Calculated properties

DFT-r2SCAN gives a Ga dangling bond (back-bonds to two As and one O) near Al2O3 on In0.5Ga0.5As(001) with a cation-terminated surface (0.5 Å into the In0.5Ga0.5As from interface 2, the lower cation-terminated (001) face of In0.5Ga0.5As against Al2O3, total charge 0, reaction: Ga-F + H2O → Ga-OH + HF) (remark: one path at one site in one model; an end point may not be fully relaxed; more than one step, with one saddle converged; not checked against measurements) a TS energy vs. isolated neutral passivated site + H2O(g) of 0.63 eV. RPBE gives an In dangling bond (backed by two P and one O) near the interface of Al2O3 on In-terminated InP(001) (0.4 Å into the InP from interface 2, the lower cation-terminated (001) face of InP against Al2O3, total charge 0, reaction: In-H + H2O → In-OH + H2) (remark: one path at one site in one model; an end point may not be fully relaxed; not checked against measurements) a TS energy vs. isolated neutral passivated site + H2O(g) of 0.93 eV and a FS energy vs. lone neutral passivated center and H2O(g) of -0.37 eV. r2SCAN+rVV10 gives an As dangling bond (backed by two Ga) near the interface of Al2O3 on As-terminated GaAs(001) (0.7 Å into the GaAs from interface 1, the upper As-terminated (001) face of GaAs against Al2O3, total charge 0, reaction: among the atoms of As-H + H2O, a step that breaks As-H and O-H and forms As-As, Al-O and H-H) (remark: one path at one site in one model; a more direct path may be much lower; not checked against measurements) a TS energy vs. isolated neutral passivated site + H2O(g) of -0.32 eV. HISS predicts that an unsaturated bond on a Ge atom bonded to three other Ge atoms, close to the interface of GeO2 on Ge(001) (0.9 Å into the Ge from interface 1, total charge 0, reaction: Ge-F + H2O → Ge-OH + HF) (remark: one path at one site in one model; an end point may not be fully relaxed; HSE06 and r2SCAN have different tops; not checked against measurements) has a TS energy vs. isolated neutral passivated site + H2O(g) of 0.67 eV. DFT-r2SCAN predicts that an unsaturated bond on a Si atom bonded to three other Si atoms, close to the interface of HfSiO4 on Si(001) (0.5 Å into the Si from interface 2, the lower (001) face of Si against HfSiO4, total charge 0, reaction: Si-Cl + H2O → Si-OH + HCl) (remark: one path at one site in one model; more than one step, with one saddle converged; not checked against measurements) has a TS energy vs. isolated neutral passivated site + H2O(g) of 0.77 eV. HISS predicts that a Si dangling bond (backed by three Si, a centre of the Pb family) near the interface of SiO2 on pseudomorphic Si0.75Ge0.25(110) with the in-plane lattice constant of Si (0.7 Å into the Si0.75Ge0.25 from interface 2, total charge 0, reaction: Si-H + H2O → Si-OH + H2) (remark: one path at one site in one model; the bonds that change differ from those named; not checked against measurements) has a TS energy vs. isolated neutral passivated site + H2O(g) of 2.03 eV.